crystal & space group & theory & electron effective mass m* [m0] \\
\hline
In2Al3P4Sb & Imm2 & optB88-vdW & 0.12 \\